Computed values

Task: estimate the r²SCAN+rVV10 result for NaAgPb2I6 (R3).
Answer: centroid of the occupied I 5p PDOS (E_VBM = 0) -1.68 eV